thortveitite-type scandium disilicate, at 12 GPa / DD-RSH-CAM / calculated band gap: 8.89 eV
K₄OBrI in I4mm, No. 107 / DFT-r2SCAN / calculated band gap: 1.60 eV
CaGe2Ir2 in I4/mmm / DFT-HSE06 / calculated band gap: 0.00 eV
Ti₆Ga₂C in P4/mmm, No. 123, +2% uniaxial strain along [001] / DFT-HSE06 / calculated band gap: 0.00 eV
WMoPt₂ in P4/mmm, No. 123 / SOGGA / calculated band gap: 0.00 eV
SrNiCu₂ in R3m, No. 160 / HSE12s / calculated band gap: 0.00 eV
Na2CdF6 in Fm-3m / DFT-PBEsol (remark: doubtful: a missing or small moment may come from starting with too little spin, or none) / calculated band gap: 0.00 eV
YCuIn in C2/m, No. 12 / DFT (LDA) / calculated band gap: 0.00 eV